Computed values

Within r2SCAN+rVV10, the reaction O-H* + MoCl5 → O-MoCl4* + HCl at a full inhibitor layer of trimethoxy(phenyl)silane (bound by SiPh(OMe)3 + H* → SiC8H11O2* + CH4O; 2.1 per nm²) on amorphous SiO2 with 4.1 OH per nm² (1.45 nm² cell) (remark: an unconfirmed saddle; one patch of a glass that a learned potential made; the slab has a lower form) is found to have a Bader charge of the reacting Mo atom at the transition state of 2.22 e and a Bader charge of the reacting Cl atom at the transition state of -0.37 e.
Within r2SCAN+rVV10, the reaction SiH4 → SiH3* + H* (dissociative adsorption) on bare Mo(110) surface (surface supercell of 1.12 nm²) is found to have a Bader charge of the reacting Mo atom at the transition state of 0.14 e, a Bader charge of the reacting Si atom at the transition state of 1.53 e and a Bader charge of the reacting H atom at the transition state of -0.46 e.
Within r2SCAN+rVV10, the reaction MoOF4 → MoF4* + O* at a full inhibitor layer of acetylacetone (enol) (bound by Hacac → C5H7O2* + ½ H2; 2.7 per nm²), less one molecule per cell, on bare W(110) surface (supercell area of 1.48 nm²) is found to have a Bader charge of the reacting Mo atom at the transition state of 1.62 e and a Bader charge of the reacting O atom at the transition state of -1.11 e.